r2SCAN predicts that the (31-1) surface of Pd8AgAu2 (C2/m) has a surface energy per unit area of 1.6 J/m2.
r2SCAN gives the (012) ZrTiIr surface (Pnma) a surface energy per unit area of 2.2 J/m2.
r2SCAN predicts that the (012) PaZrCo surface (Fddd) (treated as non-magnetic) has a surface energy per unit area of 1.7 J/m2.
r2SCAN gives the (001) surface of Pr4Cu3Bi8 (P-4m2) a surface energy per unit area of 0.6 J/m2.
r2SCAN predicts that the (11-20) surface of Fe6Ga (R-3m) has a surface energy per unit area of 2.2 J/m2.
r2SCAN gives the (001) face of hafnium monoboride (HfB) (Cmcm) a surface energy per unit area of 2.8 J/m2.
r2SCAN gives the (10-10) surface of AuTa11N12 (R32) a surface energy per unit area of 2.0 J/m2.
r2SCAN gives the (001) Ba$_2$MgCu$_2$ surface (Immm) a surface energy per unit area of 0.5 J/m2.
r²SCAN+rVV10 predicts that the (120) Sc$_4$C$_5$ surface (Pbam) has a surface energy per unit area of 1.8 J/m2.
r²SCAN+rVV10 gives the (100) Cu$_2$HgGeTe$_2$Se$_2$ surface (C2) a surface energy per unit area of 0.4 J/m2.
r2SCAN gives the (11-23) surface of Zr2O (P312) a surface energy per unit area of 1.8 J/m2.
r2SCAN gives the (211) ScTaRu$_2$ surface (Fm$\bar{3}$m) a surface energy per unit area of 2.8 J/m2.
RPBE predicts that the (105) Cu$_3$Ag$_4$ surface (I4/mmm) has a surface energy per unit area of 0.8 J/m2.
r2SCAN predicts that the (001) ordered Hf$_{0.5}$Ti$_{1.5}$Si surface (Fmm2) has a surface energy per unit area of 2.5 J/m2.
r2SCAN predicts that the (1$\bar{3}$1) Zn$_8$Ge$_4$Si$_4$BiP$_{15}$ surface (P1) has a surface energy per unit area of 0.9 J/m2.
r2SCAN gives the (001) Mg$_4$AuTi$_5$O$_{16}$ surface (P1) (remark: perhaps lowered by a distortion) a surface energy per unit area of 0.9 J/m2.
r2SCAN predicts that the (11$\bar{2}$0) Y$_2$Ni$_{12}$As$_7$ surface (P$\bar{6}$) (treated as non-magnetic) has a surface energy per unit area of 1.3 J/m2.
r²SCAN+rVV10 predicts that the (011) NaCdBi surface (Pnma) has a surface energy per unit area of 0.5 J/m2.
r2SCAN predicts that the (11-1) surface of La2O2(O2) (C2/m) has a surface energy per unit area of 0.7 J/m2.
r2SCAN gives the (110) Sc$_2$AgAl surface (P4/mmm) a surface energy per unit area of 1.3 J/m2.
r2SCAN gives the (101) surface of Pb8Zr4Ti3SnO24 (I4mm) (remark: perhaps lowered by a distortion) a surface energy per unit area of 1.0 J/m2.
r²SCAN+rVV10 gives the (012) surface of GeC6As2H18Cl4 (P21/c) a surface energy per unit area of 0.1 J/m2.
r2SCAN gives the (10$\bar{1}$) KMgAsO$_4$ surface (P2$_1$) a surface energy per unit area of 0.6 J/m2.
r²SCAN+rVV10 gives the (100) Y$_4$Mg$_3$Co$_2$ surface (P2/m) a surface energy per unit area of 1.1 J/m2.